DFT results

According to transition-state theory on HSE06-D3(BJ)//r²SCAN+rVV10, the reaction [C5H7O2]* + HfCl4 → Cl* + [C5H7O2]HfCl3* at a full inhibitor layer of acetylacetone (enol) (bound by Hacac + OH* → C5H7O2* + H2O; 2.0 per nm²) on amorphous TiO2 with 4.1 OH/nm² (1.46 nm² slab cell, gas phase at 10 Pa) (remark: not checked against measurements; a higher saddle may lie on the way; one patch of a glass that a learned potential made; the product can fall back, so it assumes a further step that takes 1 s; with estimated vibrations) has a log10 of the site-normalized net reaction rate in s⁻¹ at 150 °C, with competing channels neglected of -10.2, a log10 of the site-normalized net reaction rate in s⁻¹ at 250 °C, with competing channels neglected of -8.3 and a log10 of the site-normalized net reaction rate in s⁻¹ at 350 °C, with competing channels neglected of -6.9. At the transition-state theory on ωB97M-V//r²SCAN+rVV10 level, the reaction O-[C3H9Si]* + HfCl4 → O-HfCl3* + [C3H9Si]Cl at a full inhibitor layer of (dimethylamino)trimethylsilane (bound by SiMe3(NMe2) + H* → SiC3H9* + C2H7N; 2.7 per nm²), less one molecule per cell, on amorphous WO3 with 4.1 OH per nm² (a model of tungsten's native oxide) (1.46 nm² cell, gas at 10 Pa) (remark: not checked against measurements; one patch of a glass that a learned potential made; with estimated vibrations) shows a log10 of the site-normalized net reaction rate in s⁻¹ at 150 °C, with competing channels neglected of -12.7, a log10 of the site-normalized net reaction rate in s⁻¹ at 250 °C, with competing channels neglected of -9.6 and a log10 of the site-normalized net reaction rate in s⁻¹ at 350 °C, with competing channels neglected of -8.1. At the transition-state theory on optB88-vdW//r²SCAN+rVV10 level, the reaction Ru(EtCp)(NC4H4) → Ru(NC4H4)* + EtCp* (Ru(EtCp)(NC4H4) = (ethylcyclopentadienyl)(pyrrolyl)ruthenium) on hydroxylated monoclinic ZrO2(-111), with 4.5 bridging OH per nm² (1.33 nm² cell, gas at 10 Pa) (remark: r2SCAN+rVV10 missed its lab check on sticking probabilities; the product can fall back, so it assumes a further step that takes 1 s; with estimated vibrations) shows a log10 of the site-normalized net reaction rate in s⁻¹ at 150 °C, with competing channels neglected of -30.1, a log10 of the site-normalized net reaction rate in s⁻¹ at 250 °C, with competing channels neglected of -24.2, a log10 of the site-normalized net reaction rate in s⁻¹ at 350 °C, with competing channels neglected of -21.8 and a log10 of the site-normalized net reaction rate in s⁻¹ at 450 °C, with competing channels neglected of -20.7. At the transition-state theory on rev-vdW-DF2//r²SCAN+rVV10 level, the reaction Hf(OtBu)4 → Hf(OtBu)3* + OtBu* (Hf(OtBu)4 = tetrakis(tert-butoxo)hafnium) at a full inhibitor layer of pyridine (bound by pyridine → pyridine*; 2.5 per nm²) on bare Ru(0001) (1.57 nm² cell, gas at 10 Pa) (remark: not checked against measurements; the inhibitors move aside, over an unknown barrier; the product can fall back, so it assumes a further step that takes 1 s; with estimated vibrations) shows a log10 of the site-normalized net reaction rate in s⁻¹ at 150 °C, with competing channels neglected of -23.4, a log10 of the site-normalized net reaction rate in s⁻¹ at 250 °C, with competing channels neglected of -22.3 and a log10 of the site-normalized net reaction rate in s⁻¹ at 350 °C, with competing channels neglected of -21.6. According to transition-state theory on rev-vdW-DF2//r²SCAN+rVV10, the reaction MoCp2H2 → MoC10H10* + H* + H* (in which further bonds part too; MoCp2H2 = bis(cyclopentadienyl)dihydridomolybdenum) on clean W(110) (1.13 nm² slab cell, gas phase at 10 Pa) (remark: this method missed its lab check on sticking probabilities; assumes that the H is carried off; no saddle was found; other bonds change too; the adsorbed molecule has a nearly broken bond; the path is probably at a poor site; with estimated vibrations) has a log10 of the site-normalized net reaction rate in s⁻¹ at 150 °C, with competing channels neglected of 2.4, a log10 of the site-normalized net reaction rate in s⁻¹ at 250 °C, with competing channels neglected of 4.0, a log10 of the site-normalized net reaction rate in s⁻¹ at 350 °C, with competing channels neglected of 4.1 and a log10 of the site-normalized net reaction rate in s⁻¹ at 450 °C, with competing channels neglected of 4.1. At the transition-state theory on optB88-vdW//r²SCAN+rVV10 level, the reaction [C5H7O2]* + RuCpEt(CO)2 → [C5H7O2]Ru(C5H5)Et(CO)* + CO (RuCpEt(CO)2 = dicarbonyl(cyclopentadienyl)(ethyl)ruthenium) at a full inhibitor layer of acetylacetone (enol) (bound by Hacac + NH2* → C5H7O2* + NH3; 3.4 per nm²), less one molecule per cell, on a-Si3N4 surface bearing 4.3 NH2 groups and 4.3 NH groups per nm² (1.16 nm² slab cell, gas phase at 10 Pa) (remark: not checked against measurements; an unconfirmed saddle; its edge-sharing tetrahedra may be unusually reactive; one patch of a glass that a learned potential made; the separated products may be too high; the slab has a lower form; with estimated vibrations) shows a log10 of the site-normalized net reaction rate in s⁻¹ at 150 °C, with competing channels neglected of -19.3, a log10 of the site-normalized net reaction rate in s⁻¹ at 250 °C, with competing channels neglected of -16.1 and a log10 of the site-normalized net reaction rate in s⁻¹ at 350 °C, with competing channels neglected of -13.9. At the transition-state theory on HSE06-D3(BJ)//r²SCAN+rVV10 level, the reaction [C2H3O2]* + AlMe3 → Me* + [C2H3O2]AlMe2* (AlMe3 = trimethylaluminium) at a full inhibitor layer of acetic acid (bound by AcOH + OH* → C2H3O2* + H2O; 5.4 per nm²) on amorphous Al2O3 with 7.2 OH per nm² (1.11 nm² cell, gas at 10 Pa) (remark: not checked against measurements; from a constrained structure, not a true saddle; one patch of a glass that a learned potential made; the product can fall back, so it assumes a further step that takes 1 s; the reference layer relaxed to a lower form; the slab has a lower form; with estimated vibrations) shows a log10 of the site-normalized net reaction rate in s⁻¹ at 150 °C, with competing channels neglected of -18.7, a log10 of the site-normalized net reaction rate in s⁻¹ at 250 °C, with competing channels neglected of -17.6 and a log10 of the site-normalized net reaction rate in s⁻¹ at 350 °C, with competing channels neglected of -17.1. According to transition-state theory on rev-vdW-DF2//r²SCAN+rVV10, the reaction Ge2H6 → GeH3* + GeH3* on Ge(100)-(2×1):H with one H per dimer atom (1.28 nm² slab cell, gas phase at 10 Pa) (remark: this method missed its lab check on sticking probabilities; with estimated vibrations) has a log10 of the site-normalized net reaction rate in s⁻¹ at 150 °C, with competing channels neglected of -23.0, a log10 of the site-normalized net reaction rate in s⁻¹ at 250 °C, with competing channels neglected of -18.5, a log10 of the site-normalized net reaction rate in s⁻¹ at 350 °C, with competing channels neglected of -15.5 and a log10 of the site-normalized net reaction rate in s⁻¹ at 450 °C, with competing channels neglected of -13.2. According to transition-state theory on rev-vdW-DF2//r²SCAN+rVV10, the reaction O-H* + HfCp(NMe2)3 → O-Hf(C5H5)(NMe2)2* + HNMe2 (HfCp(NMe2)3 = (cyclopentadienyl)tris(dimethylamido)hafnium) at a full inhibitor layer of acetylacetone (enol) (bound by Hacac + OH* → C5H7O2* + H2O; 3.3 per nm²), less one molecule per cell, on amorphous HfO2 with 6.7 OH/nm² (1.19 nm² slab cell, gas phase at 10 Pa) (remark: not checked against measurements; a surface atom is drawn up, over an unknown barrier; an unconfirmed saddle; one patch of a glass that a learned potential made; with estimated vibrations) has a log10 of the site-normalized net reaction rate in s⁻¹ at 150 °C, with competing channels neglected of -15.3, a log10 of the site-normalized net reaction rate in s⁻¹ at 250 °C, with competing channels neglected of -13.3 and a log10 of the site-normalized net reaction rate in s⁻¹ at 350 °C, with competing channels neglected of -11.9. At the transition-state theory on r²SCAN+rVV10 level, the reaction [C5HF6O2]* + Ru(EtCp)2 → EtCp* + [C5HF6O2]Ru(EtCp)* (Ru(EtCp)2 = bis(ethylcyclopentadienyl)ruthenium) at a full inhibitor layer of hexafluoroacetylacetone (enol) (bound by Hhfac → C5HO2F6* + ½ H2; 2.8 per nm²) on bare TiN(100) (1.78 nm² cell, gas at 10 Pa) (remark: not checked against measurements; from a constrained structure, not a true saddle; its electronic state is in doubt; the final products' energy is unknown; with estimated vibrations) shows a log10 of the site-normalized net reaction rate in s⁻¹ at 150 °C, with competing channels neglected of -93.0, a log10 of the site-normalized net reaction rate in s⁻¹ at 250 °C, with competing channels neglected of -75.4 and a log10 of the site-normalized net reaction rate in s⁻¹ at 350 °C, with competing channels neglected of -63.4. At the transition-state theory on rev-vdW-DF2//r²SCAN+rVV10 level, the reaction [C6H5S]* + Ru(tmm)(CO)3 → [C6H5S]Ru(tmm)(CO)2* + CO (Ru(tmm)(CO)3 = tricarbonyl(trimethylenemethane)ruthenium) at a full inhibitor layer of benzenethiol (bound by PhSH → C6H5S* + ½ H2; 5.4 per nm²), less one molecule per cell, on clean Cu(111) (1.48 nm² slab cell, gas phase at 10 Pa) (remark: not checked against measurements; a lower path may exist; from a constrained structure, not a true saddle; the final products' energy is unknown; with estimated vibrations) shows a log10 of the site-normalized net reaction rate in s⁻¹ at 150 °C, with competing channels neglected of -53.0, a log10 of the site-normalized net reaction rate in s⁻¹ at 250 °C, with competing channels neglected of -43.0 and a log10 of the site-normalized net reaction rate in s⁻¹ at 350 °C, with competing channels neglected of -36.2. At the transition-state theory on optB88-vdW//r²SCAN+rVV10 level, the reaction Ru(EtCp)2 → Ru(EtCp)* + EtCp* (Ru(EtCp)2 = bis(ethylcyclopentadienyl)ruthenium) at a full inhibitor layer of acetic acid (bound by AcOH → C2H3O2* + ½ H2; 6.8 per nm²) on clean Co(0001) (1.47 nm² slab cell, gas phase at 10 Pa) (remark: not checked against measurements; a structure isn't fully relaxed; a surface atom is drawn up, over an unknown barrier; from a constrained structure, not a true saddle; the final products' energy is unknown; with estimated vibrations) shows a log10 of the site-normalized net reaction rate in s⁻¹ at 150 °C, with competing channels neglected of -52.1, a log10 of the site-normalized net reaction rate in s⁻¹ at 250 °C, with competing channels neglected of -42.4 and a log10 of the site-normalized net reaction rate in s⁻¹ at 350 °C, with competing channels neglected of -35.8. At the transition-state theory on optB88-vdW//r²SCAN+rVV10 level, the reaction MoCl5 → MoCl4* + Cl* at a full inhibitor layer of ethanol (bound by EtOH + OH* → C2H5O* + H2O; 3.4 per nm²), less one molecule per cell, on amorphous MoO3 with 4.1 OH/nm² (model of the native oxide on Mo) (1.46 nm² slab cell, gas phase at 10 Pa) (remark: not checked against measurements; from a constrained structure, not a true saddle; one patch of a glass that a learned potential made; the product can fall back, so it assumes a further step that takes 1 s; the top may be a constrained point on the way into the layer; with estimated vibrations) shows a log10 of the site-normalized net reaction rate in s⁻¹ at 250 °C, with competing channels neglected of 0.7, a log10 of the site-normalized net reaction rate in s⁻¹ at 400 °C, with competing channels neglected of -2.4 and a log10 of the site-normalized net reaction rate in s⁻¹ at 550 °C, with competing channels neglected of -4.6. According to transition-state theory on optB88-vdW//r²SCAN+rVV10, the reaction Zr(NMe2)4 → C8H23N4Zr* + H* (by C-H scission; Zr(NMe2)4 = tetrakis(dimethylamido)zirconium) on bare Mo(110) (1.12 nm² cell, gas at 10 Pa) (remark: r2SCAN+rVV10 missed its lab check on sticking probabilities; crowded by its periodic images; with estimated vibrations) has a log10 of the site-normalized net reaction rate in s⁻¹ at 150 °C, with competing channels neglected of 4.2, a log10 of the site-normalized net reaction rate in s⁻¹ at 250 °C, with competing channels neglected of 4.1, a log10 of the site-normalized net reaction rate in s⁻¹ at 350 °C, with competing channels neglected of 4.1 and a log10 of the site-normalized net reaction rate in s⁻¹ at 450 °C, with competing channels neglected of 4.1. At the transition-state theory on optB88-vdW//r²SCAN+rVV10 level, the reaction O-H* + Ru(EtCp)2 → O-Ru(EtCp)* + EtCpH (Ru(EtCp)2 = bis(ethylcyclopentadienyl)ruthenium) at a full inhibitor layer of pivalic acid (bound by tBuCOOH + OH* → C5H9O2* + H2O; 0.7 per nm²) on methylated amorphous SiO2 (a model of SiOCH), with 2.8 Si-CH3 and 1.4 OH per nm² (1.45 nm² cell, gas at 10 Pa) (remark: not checked against measurements; one patch of a glass that a learned potential made; the slab may have a lower form; with estimated vibrations) shows a log10 of the site-normalized net reaction rate in s⁻¹ at 150 °C, with competing channels neglected of -18.9, a log10 of the site-normalized net reaction rate in s⁻¹ at 250 °C, with competing channels neglected of -14.5 and a log10 of the site-normalized net reaction rate in s⁻¹ at 350 °C, with competing channels neglected of -11.9. According to transition-state theory on HSE06-D3(BJ)//r²SCAN+rVV10, the reaction aniline → NHPh* + H* (by N-H scission, opening one of the surface's Si-Si bonds) on NH2/H-terminated Si(100)-(2×1) (one of each per dimer, all NH2 on the same side of the dimer row) (1.18 nm² slab cell, gas phase at 10 Pa) (remark: r2SCAN+rVV10 missed its lab check on sticking probabilities; the product can fall back, so it assumes a further step that takes 1 s; the saddle covers only part of the step) has a log10 of the site-normalized net reaction rate in s⁻¹ at 150 °C, with competing channels neglected of -7.6, a log10 of the site-normalized net reaction rate in s⁻¹ at 250 °C, with competing channels neglected of -7.1, a log10 of the site-normalized net reaction rate in s⁻¹ at 350 °C, with competing channels neglected of -8.0 and a log10 of the site-normalized net reaction rate in s⁻¹ at 450 °C, with competing channels neglected of -8.8.